Calculated properties

When MgRh4Zn2Sn [R-3m] is calculated with DFT-r2SCAN, the intensity reflection coefficient at 450 nm is 53 %, the intensity reflection coefficient at 550 nm is 53 %, the intensity reflection coefficient at 633 nm is 52 % and the intensity reflection coefficient at 650 nm is 52 %.
When tetragonal Pt5Pd2Nb [No. 139] is calculated with DFT-r2SCAN, the intensity reflection coefficient at 450 nm is 61 %, the intensity reflection coefficient at 550 nm is 65 %, the intensity reflection coefficient at 633 nm is 67 % and the intensity reflection coefficient at 650 nm is 67 %.
We ran DFT-r2SCAN on tetragonal Cr3GeN [No. 113] and found that its intensity reflection coefficient at 450 nm is 44 %, its intensity reflection coefficient at 550 nm is 47 %, its intensity reflection coefficient at 633 nm is 49 % and its intensity reflection coefficient at 650 nm is 49 %.
We ran DFT-r2SCAN on cubic Pd4SrK [No. 216] and found that its intensity reflection coefficient at 450 nm is 52 %, its intensity reflection coefficient at 550 nm is 52 %, its intensity reflection coefficient at 633 nm is 55 % and its intensity reflection coefficient at 650 nm is 58 %.
When tetragonal GaRh4Ca2Ge3 [No. 115] is calculated with DFT-r2SCAN, the intensity reflection coefficient at 450 nm is 52 %, the intensity reflection coefficient at 550 nm is 55 %, the intensity reflection coefficient at 633 nm is 63 % and the intensity reflection coefficient at 650 nm is 64 %.
We ran DFT-r2SCAN on Hf3TiC4 [Pm-3m] and found that its intensity reflection coefficient at 450 nm is 44 %, its intensity reflection coefficient at 550 nm is 44 %, its intensity reflection coefficient at 633 nm is 45 % and its intensity reflection coefficient at 650 nm is 46 %.
When hexagonal Ni6CaAs4 [No. 187] is calculated with DFT-r2SCAN, the intensity reflection coefficient at 450 nm is 41 %, the intensity reflection coefficient at 550 nm is 45 %, the intensity reflection coefficient at 633 nm is 47 % and the intensity reflection coefficient at 650 nm is 48 %.
We ran DFT-r2SCAN on Tl3AuO6 [P-1] and found that its intensity reflection coefficient at 450 nm is 28 %, its intensity reflection coefficient at 550 nm is 27 %, its intensity reflection coefficient at 633 nm is 27 % and its intensity reflection coefficient at 650 nm is 27 %.
We ran DFT-r2SCAN on tetragonal CuRh3Ni4 [No. 139] and found that its intensity reflection coefficient at 450 nm is 70 %, its intensity reflection coefficient at 550 nm is 71 %, its intensity reflection coefficient at 633 nm is 72 % and its intensity reflection coefficient at 650 nm is 72 %.
We ran DFT-r2SCAN on tetragonal AlRh2Mg [No. 123] and found that its intensity reflection coefficient at 450 nm is 50 %, its intensity reflection coefficient at 550 nm is 53 %, its intensity reflection coefficient at 633 nm is 55 % and its intensity reflection coefficient at 650 nm is 55 %.
When tetragonal IrZrBa [No. 129] is calculated with DFT-r2SCAN, the intensity reflection coefficient at 450 nm is 42 %, the intensity reflection coefficient at 550 nm is 40 %, the intensity reflection coefficient at 633 nm is 35 % and the intensity reflection coefficient at 650 nm is 35 %.
When cubic Cu3Sc [No. 223] is calculated with DFT-r2SCAN, the intensity reflection coefficient at 450 nm is 53 %, the intensity reflection coefficient at 550 nm is 67 %, the intensity reflection coefficient at 633 nm is 66 % and the intensity reflection coefficient at 650 nm is 65 %.
We ran DFT-r2SCAN on tetragonal PtRu2 [No. 139] and found that its intensity reflection coefficient at 450 nm is 73 %, its intensity reflection coefficient at 550 nm is 78 %, its intensity reflection coefficient at 633 nm is 79 % and its intensity reflection coefficient at 650 nm is 79 %.
We ran DFT-r2SCAN on monoclinic Al2AuCu3 [No. 12] and found that its intensity reflection coefficient at 450 nm is 60 %, its intensity reflection coefficient at 550 nm is 63 %, its intensity reflection coefficient at 633 nm is 67 % and its intensity reflection coefficient at 650 nm is 67 %.
When monoclinic La6P3TeSe2 [No. 12] is calculated with r²SCAN+rVV10, the intensity reflection coefficient at 450 nm is 28 %, the intensity reflection coefficient at 550 nm is 24 %, the intensity reflection coefficient at 633 nm is 16 % and the intensity reflection coefficient at 650 nm is 14 %.
When tetragonal GaScCa [No. 129] is calculated with DFT-r2SCAN, the intensity reflection coefficient at 450 nm is 52 %, the intensity reflection coefficient at 550 nm is 46 %, the intensity reflection coefficient at 633 nm is 45 % and the intensity reflection coefficient at 650 nm is 46 %.